{"compound": "BaIn2GaSn", "space_group": "Imm2", "method": "r²SCAN", "number of 5p electrons per tin atom in filled states": 2.9, "centroid of the occupied Sn 5p PDOS (EF = 0) [eV]": -2.96}
{"compound": "InAuF6", "space_group": "P41212, No. 92", "method": "r²SCAN", "number of 5d electrons per gold atom in filled states": 8.6, "occupied Au 5d band center relative to the valence band maximum [eV]": -2.52, "number of 5s electrons per indium atom in filled states": 0.4, "occupied In 5s band center relative to the valence band maximum [eV]": -5.09, "number of 5p electrons per indium atom in filled states": 0.5, "occupied In 5p band center relative to the valence band maximum [eV]": -3.44}